DFT results

| compound | system | method | remark | ETS − EIS, with the adsorbed state as initial state (IS) [eV] | apparent activation energy relative to the separated reactants [eV] |
|---|---|---|---|---|---|
| (101)-oriented α-cristobalite SiO2 with single ≡Si–OH groups at a surface concentration of 4.9 nm⁻² | reaction O-H* + Hf(MeCp)2Me(OMe) → O-Hf(MeCp)2Me* + MeOH (Hf(MeCp)2Me(OMe) = methoxo(methyl)bis(methylcyclopentadienyl)hafnium), surface cell area 1.63 nm² | rev-vdW-DF2//r2SCAN+rVV10 | r2SCAN+rVV10 missed its lab check on barriers | 0.35 | -0.65 |